Compound	Space group	System	Theory	Remark	DOS within ~0.4 eV of E_F [states/eV per atom]
Ba2ZrNbO6	P4/mmm	-	DFT (r2SCAN)	-	0.207
TiNbGe4	Amm2	-	DFT-PBE	-	0.510
KCo2In9	P6/mmm	Fe substituting for Co, 1 in 4	DFT-PBEsol	doubtful	0.379
δ-titanium dihydride	Fm-3m	substitutional Nb on the Ti site, 1 out of 8	DFT-PBE	doubtful: the average over energy may be far from the value at the Fermi level itself, and can even change the other way	0.467